{"compound": "(01-2) CoNi7Si8 surface", "space_group": "No. 2", "system": "non-spin-polarized", "method": "PBEsol", "surface energy γ [J m⁻²]": 2.15}
{"compound": "(212) Ti4Nb3Mo2 surface", "space_group": "No. 2", "method": "PBEsol", "surface energy γ [J m⁻²]": 2.28}